First-principles data

ordered K₂Si₀.₅Ge₀.₅P₂ [I222] by DFT-HSE06 -> theoretical smallest direct gap 2.293 eV